First-principles data

Compound & Symmetry & Theory & Highest mode slope [cm-1/GPa] & Highest mode Gruneisen parameter & Least Gruneisen parameter of modes from 50 cm-1 & Bulk modulus [GPa] \\
\hline
Zn3WN4 & I-42m & r2SCAN & 3.3 & 0.60 & 0.1 & 163 \\
cubic Mn3Ni20P6 & Fm-3m, no. 225 & r2SCAN & 3.8 & 1.63 & 1.0 & 199 \\
ZrCuSiAs-type LaZnAsO & - & r2SCAN & 3.7 & 0.63 & 0.63 & 73 \\
BaAgP & P63/mmc & r2SCAN+rVV10 & 8.8 & 2.23 & 0.3 & 58 \\